crystal  case  method  remark  reaction energy for separately adsorbed reactants and products [eV]
the reaction CO2* → CO* + O* on Mo(110) precovered with 6.2 O per nm²  1.12 nm² cell  RPBE//rev-vdW-DF2  not checked against measurements  -1.59
RuO(OH)(ads) → RuO(ads) + OH(ads) on Ru(0001)  -  optB88-vdW//rev-vdW-DF2  this method puts whole depositions too far uphill  0.30